Calculated properties

Formula  Symmetry  Functional  E_form [eV per atom]  experiment
tetragonal SrMgTiO₄  #129  r²SCAN  -3.25  -
monoclinic K₂Be₅H₁₂  #8  r²SCAN  -0.18  -
tetragonal Cs₃MgCl₅  #140  r²SCAN  -2.27  -
cubic U₄PdGa₁₂  #229  r²SCAN  -0.48  -
orthorhombic KTl₅S₃  #62  r²SCAN+rVV10  -0.56  -
tetragonal Hg₇F₁₃  #139  r²SCAN  -1.52  -
orthorhombic CeOsSi₂  #63  GGA-PBE  -0.62  -
tetragonal Ba₄Nb₅O₁₁  #123  r²SCAN  -2.82  -
cubic Sc₆OsSi  #200  r²SCAN  -0.19  -
tetragonal LiYF₄  -  HSE  -3.94  -
BeO  P42/mnm  GGA-PBE  -2.72  BeO (hexagonal, P63mc): formation enthalpy -610.9 kJ/mol (293 K)
rhombohedral Zr₂Cu₈Be₉  #166  r²SCAN  -0.20  -
monoclinic Mg₃Zr₂Cl₂F₁₂  #12  r²SCAN  -3.66  -
GeTe  Pnma  r²SCAN+rVV10  -0.01  GeTe (R3m): formation enthalpy -33.5 kJ/mol
MgFeSiO4  Imma  r²SCAN+U  -2.65  -
MgV2B6  R-3m  r²SCAN  -0.60  -